Calculated properties

planar-constrained layered-hexagonal AlN:P (P on 8.33% of anion sites), fully relaxed Al48P4N44 supercell | r2SCAN+rVV10 (remark: the same calculation in HSE06 missed its lab check) | calculated band gap (counting any defect levels) 3.2 eV
polar orthorhombic HfO2 (space group Pca2_1) with 3.12% of the cations replaced by Y and 3.12% by V, σ = 0, one Hf30YVO64 SQS supercell, coherent polarization reversal with polar/spacer layer exchange | HSE06 on r2SCAN+rVV10 geometries (remark: another path to the same state is lower) | calculated band gap (at the transition state) 3.5 eV
cubic rocksalt (B1) Al0.67Sc0.33N with zinc and titanium substituting 2.08% and 2.08% of the cations, respectively, cell and ions relaxed to zero stress, single Al30Sc16TiZnN48 SQS cell | HSE06 on r2SCAN+rVV10 geometries (remark: this method missed its lab check) | calculated band gap (counting any defect levels) 2.2 eV
layered hexagonal (held flat) Zn0.67Mg0.33O with Si on 4.17% of the cation sites and compensating vacancies on 4.17% of the cation sites, stress-free, one quasi-random Zn28Mg16Si2O48 cell | LDA (remark: the same calculation in HSE06 missed its lab check) | calculated band gap (counting any defect levels) 1.4 eV
monoclinic (P21/c) HfO2 with Sr on 3.12% of the cation sites and Ta on 6.25% of the cation sites, stress-free, one quasi-random Hf29Ta2SrO64 cell | HSE06 on r2SCAN+rVV10 geometries (remark: not checked against measurements) | calculated band gap (counting any defect levels) 5.3 eV
tetragonal (P42/nmc) Hf0.5Zr0.5O2, clamped to the polar phase's (101) plane at -2% biaxial strain, in its own lowest orientation, one quasi-random Hf16Zr16O64 cell | r2SCAN+rVV10 (remark: not checked against measurements) | calculated band gap 4.8 eV
wurtzite AlN with 16.7% Ga and 16.7% La on the cation sublattice, cell and ions relaxed to zero stress, single Al32Ga8La8N48 SQS cell | HSE06 on r2SCAN+rVV10 geometries (remark: this method missed its lab check) | calculated band gap (counting any defect levels) 3.3 eV
Gd-doped polar orthorhombic HfO2 (Pca2₁) with Gd on 6.25% of cation sites and charge-compensating vacancies on 1.56% of O sites, epitaxial constraint: polar phase (001), biaxial strain -2%, orientation of lowest energy for this phase, 1 SQS, Hf30Gd2O63 | HSE06 on r2SCAN+rVV10 geometries (remark: not checked against measurements; 4f levels left out) | calculated band gap (counting any defect levels) 5.0 eV